Computed values

compound  space group  functional  remark  result
calcium ferrite-type CaAl2O4  Pnma, orthorhombic  r²SCAN0  without LO-TO splitting  top optical phonon 823 cm⁻¹
PbS2  P-3m1, trigonal  AMSET without the carriers' screening of phonons (r²SCAN's bands fitted to HSE06's, with spin-orbit coupling)  -  Seebeck coefficient with 10¹⁹ electrons per cm³ at 900 K by AMSET -435 μV/K; rate at which polar phonons scatter electrons in the pure crystal at 900 K 125.6 per ps
Ho3Au3Sb4  I-43d, cubic  DFT (r2SCAN)  -  bulk modulus 89 GPa
ordered Cd0.5Zn0.5Se  P-4m2, tetragonal  a model fitted to full electron-phonon transport (PBEsol, on bands fitted to HSE06's, with spin-orbit coupling)  -  best power factor with holes, as a mean over directions, by a model fitted to full matrix elements 7.0 μW/(cm K²)